Computed values

gas-phase protolysis of cyclopentadienylindium(I) with CH3SH to In(CH3S) + CpH by PW6B95-D3(BJ)//ωB97X-D3(BJ) => reaction enthalpy ΔH_r (298 K) 54.0 kJ/mol
gas-phase formation of MoO(CH3O)4 and HCl from MoO(CH3O)3Cl and CH3OH by protonolysis by PW6B95-D3(BJ)//ωB97X-D3(BJ) (remark: the same calculation in ωB97M-V missed its lab check on transition metals' reaction enthalpies) => reaction enthalpy ΔH_r (298 K) 28.9 kJ/mol
gas-phase formation of CrO2(NH2NH)Cl and HCl from CrO2Cl2 and N2H4 by protonolysis by r²SCAN-D4//ωB97X-D3(BJ) (remark: the same calculation in ωB97M-V missed its lab check on transition metals' reaction enthalpies) => reaction enthalpy ΔH_r (298 K) -6.5 kJ/mol
gas-phase formation of MoBr3Cl and HBr from MoBr4 and HCl by protonolysis by CCSD(T)//ωB97X-D3(BJ) (remark: the same calculation in ωB97M-V missed its lab check on transition metals' reaction enthalpies) => reaction enthalpy ΔH_r (298 K) 10.7 kJ/mol
vapor-phase conversion of SiHCl2CH2CH3 and Zn(C2H5)2 into SiCl2(CH2CH3)2 and ZnH(C2H5) by exchange of ligands by CCSD(T)//ωB97X-D3(BJ) (remark: not checked against measurements) => reaction enthalpy ΔH_r (298 K) -32.3 kJ/mol
gas-phase formation of W(CH3O)2F4 and HF from W(CH3O)F5 and CH3OH by protonolysis by CCSD(T)//ωB97X-D3(BJ) (remark: the same calculation in ωB97M-V missed its lab check on transition metals' reaction enthalpies) => reaction enthalpy ΔH_r (298 K) -15.9 kJ/mol
gas-phase formation of Ta(HCOO)(CH3)3Cl and HCl from Ta(CH3)3Cl2 and HCOOH by protonolysis by PBE0-D3(BJ)//ωB97X-D3(BJ) (remark: the same calculation in ωB97M-V missed its lab check on transition metals' reaction enthalpies) => reaction enthalpy ΔH_r (298 K) 24.8 kJ/mol
the gas-phase ligand exchange Cu(iPr-amd) + Al(C2H5)3 → Cu(C2H5) + Al(iPr-amd)(C2H5)2, iPr-amd: N,N'-diisopropylacetamidinate by ωB97M-V//ωB97X-D3(BJ) (remark: not checked against measurements) => reaction enthalpy ΔH_r (298 K) -131.0 kJ/mol, reaction Gibbs free energy (T = 100 °C, p = 1 bar) -124.5 kJ/mol, reaction Gibbs free energy (T = 200 °C, p = 1 bar) -123.0 kJ/mol, reaction Gibbs free energy (T = 300 °C, p = 1 bar) -121.5 kJ/mol, reaction Gibbs free energy (T = 400 °C, p = 1 bar) -120.1 kJ/mol